Zn₂SnO₄ (P₄₁₂₂) doped with 1.5×10^21 cm^-3 Cl on O sites (3.12% substitution) (periodic array of neutral dopants, site beside 3 Zn and 1 Sn, at the undoped r2SCAN lattice, site symmetry 1, no spin-orbit coupling) was studied in r2SCAN (remark: the same calculation in HSE06 missed its lab check), where its optical effective mass along c (undoped host with as many electrons in rigid bands) equals 0.465 m_e and its optical effective mass perpendicular to c (undoped host with as many electrons in rigid bands) equals 0.474 m_e.

Mg migration by the vacancy mechanism in ScAl [Pm-3m] (on Sc's site, paired with a vacancy of Sc, rich limits set by the pure elements or spontaneous vacancies, ignoring other compounds) was studied in PBEsol on r²SCAN geometries (remark: the same calculation in r2SCAN missed its lab check; the whole cell distorts, so it may depend on the cell's size; an upper bound; diffusion in real samples may be far faster), where its activation energy of diffusion with equilibrium vacancies (Sc-rich) equals 2.90 eV and its activation energy of diffusion with equilibrium vacancies (Al-rich) equals 1.96 eV.

the aqueous equilibrium [Cu(C2H3O2)2]⁻ + C2H3O2⁻ ⇌ [Cu(C2H3O2)3]²⁻ (ligand, in any protonation state: acetate) was studied in LC-ωPBE-D3(BJ)/SMD//B3LYP-D4 with no outer waters (remark: the same calculation in ωB97M-V/SMD missed its lab check; the method's mean absolute error on like measurements is 10.4 log units), where its log10 of the binding constant at 25 °C equals -5.5.

Within r2SCAN, an H atom (neighbours Ga at 1.62 Å (which has 3 O), Zn at 1.94 Å (3 O); nearest O at 2.70 and 2.74 Å) at an O vacancy holding one H (charge -1; as H on metal; the missing O was bonded to 1 Ga and 3 Zn; nearest metals Ga at 1.8 Å, Zn at 2.1 Å, Zn at 2.2 Å, Zn at 2.8 Å and Zn at 3.2 Å) in amorphous GaZnO_x (Ga/Zn = 1/2) (remark: such values missed their lab check, which had only other elements; a learned potential made the glass; metals trap two of the electrons, and in HSE06 such forms are almost never as stable as charge +1) is found to have a quadrupole coupling C_Q of ²H of 0.070 MHz and a field-gradient asymmetry η of 0.17.

Within optB86b-vdW on r²SCAN geometries, Cu on the Ta site in Ta₄N₃ [I4/mmm] (vacancy-ordered rock-salt structure, the lowest of the inequivalent sites) (remark: not checked against measurements) is found to have a solution energy (against bulk Cu and bulk Ta) of 1.82 eV.

the metathesis reaction SiH₃OCH₃ + AlH₃ → SiH₄ + AlH₂(CH₃O) in the gas phase was studied in PW6B95-D3(BJ)//ωB97X-D3(BJ) (remark: not checked against measurements), where its activation enthalpy at 298 K (from separated reactants, singlet path) equals -53.5 kJ/mol.

NaCl-type GaN with 4.17% Zn and 4.17% Ge substitution on the cation sublattice (stress-free, one quasi-random Ga44Zn2Ge2N48 cell) was studied in r²SCAN+rVV10, where its effective coordination number of N equals 5.9 and its mean bond length of N equals 2.103 Å.

An O atom (bonded to 3 Ga; 3.83 Å from the defect) at an O vacancy (charge 0; the missing O was bonded to 3 Ga; nearest metals Ga at 1.4 Å, Ga at 1.7 Å, Ga at 2.5 Å, Ga at 3.3 Å and Ga at 3.4 Å) in amorphous Ga₂O₃ (a-Ga₂O₃) was studied in r2SCAN (remark: not checked against measurements; a learned potential made the glass; with the core hole its sign may differ), where its initial-state O 1s binding-energy shift (relative to its element's mean in the defect-free film) equals -0.25 eV and its initial-state O 1s binding-energy shift (relative to the same atom without the defect) equals -0.04 eV.

Within PBEsol on HSE06 geometries, N on O's site next to Y on Ti's site in anatase TiO2 [I41/amd] (charge -1, spin 1/2, about C2v symmetry, nucleus: O with 2 Ti at 1.85 to 1.93 Å and 1 Y at 2.14 Å, 2.73 Å from the atom with the most spin, mean of 2 alike) (remark: this charge is never the stable one) is found to have an isotropic ¹⁷O hyperfine coupling a of -0.11 MHz, an axial ¹⁷O hyperfine coupling b (A∥ = a + 2b) of 0.69 MHz, a quadrupole coupling eQVzz/h of ¹⁷O of -0.27 MHz and a net spin on the atom (in its Voronoi cell) of 0.005 electrons.

One impact of a neutral 50 eV Xe atom on fluorinated monoclinic HfO2(-111), with 18.3 F per nm² (incident along the normal, aimed at a point 0.1 Å from the highest Hf atom, on a line that passes 0.54 Å from F 1.8 Å above the top and 0.10 Å from Hf at the top, slab at 0 K) was studied in r2SCAN (remark: not checked against measurements; a longer run might end differently; one trajectory, not a mean; too near zero to tell its sign), where its lasting energy change (of the relaxed slab and whatever left it, at rest, over the untouched slab and the free projectile) equals 1.34 eV.

Within DD-PBE0 on HSE06 geometries, Co on the Zr site in monoclinic ZrO₂ (charge -2, spin 3/2, about C1 symmetry, nucleus: O with 2 Zr at 1.99 to 2.07 Å and 1 Co at 2.10 Å, 2.1 Å from the atom with the most spin) is found to have an isotropic ¹⁷O hyperfine coupling a of -12.8 MHz, an axial ¹⁷O hyperfine coupling b (A∥ = a + 2b) of -2.33 MHz, a quadrupole coupling eQVzz/h of ¹⁷O of -1.38 MHz and a net spin on the atom (in its Voronoi cell) of 0.031 electrons.

the elementary step CH₃OH* → CH₃* + OH* over Ru(101̄5) in the presence of 8.9 preadsorbed CO species per nm² (1.35 nm² cell) was studied in optB88-vdW//rev-vdW-DF2 (remark: not checked against measurements; the layer rearranges into a higher form than its reference, and a lower one may exist; the search may have missed a lower arrangement of the layer), where its reaction energy (each species adsorbed separately) equals -0.29 eV.

Au on the Zn site in MgZnO₂ [Pmc2₁] (an ordered alloy) was studied in HSE06 (remark: spin-orbit coupling matters here, and is left out; less sure for a partly filled d or f shell; the host's gap may be too narrow), where its transition level above valence band (+2/+1) equals 0.45 eV, its transition level below conduction band (+2/+1) equals 3.42 eV, its transition level above valence band (+1/0) equals 1.47 eV, its transition level below conduction band (+1/0) equals 2.40 eV, its transition level above valence band (0/-1) equals 2.15 eV and its transition level below conduction band (0/-1) equals 1.72 eV.

the gas-phase protolysis SiBr(NH2)3 + NH3 → Si(NH2)4 + HBr was studied in CCSD(T)//ωB97X-D3(BJ), where its reaction enthalpy at 298 K equals 32.8 kJ/mol.

Within B3LYP-D4/C-PCM with no outer waters, aqueous-phase [Ce(C₂H₄O₇P₂)(H₂O)₄]− (roughly pentagonal bipyramidal, doublet, ligand bound by 3 phosphoryl O, protonated at alcohol O; ligand, in any protonation state: 1-hydroxyethane-1,1-diphosphonate) is found to have a shortest bond length from Ce to the ligand's phosphoryl O of 2.345 Å, a longest bond length from Ce to the ligand's phosphoryl O of 2.566 Å, a shortest bond length from Ce to water of 2.600 Å and a longest bond length from Ce to water of 2.643 Å.

SiHCl₃(ads) → SiHCl₂(ads) + Cl(ads) on Si-terminated PtSi(011), axes b < a < c, at an Si precoverage of 15.8 nm⁻² (1.58 nm² cell) was studied in optB88-vdW//rev-vdW-DF2 (remark: the same calculation in rev-vdW-DF2 missed its lab check on clean surfaces' barriers; the search may have missed a lower arrangement of the layer; the saddle is mainly another motion than the bond's breaking; the clean surface's value is doubtful; it binds differently on the clean surface), where its energy of the transition state less that on the clean surface, both relative to the gas equals -0.05 eV.